cubic zinc sulphide, Zr-for-Zn substitution by DFT-HSE06 => nearest-neighbor Zr-S distance (charge state +2) 2.41 Å, Zr off-site displacement, q = +2 0.08 Å, nearest-neighbor Zr-S distance (charge state +1) 2.47 Å, Zr off-site displacement, q = +1 0.06 Å, nearest-neighbor Zr-S distance (charge state 0) 2.49 Å, Zr off-site displacement, q = 0 0.00 Å